Calculations on Ti₆HfAl (P6̄m2) (+1% (0001) biaxial strain) with WC yield a V/N of 17.4 Å³ per atom.
With OFR2, we obtain for LiBa₂AgAs₂ (P6̄m2) a V/N of 26.6 Å³ per atom.
With PET-OMAD-S (machine-learned potential), we obtain for NbAl₃ (P4/mmm) a V/N of 16.4 Å³ per atom.
With rVV10, we obtain for ZrMoS4 (Pm) (+1.5% biaxial strain in the (001) plane) a V/N of 20.7 Å³ per atom.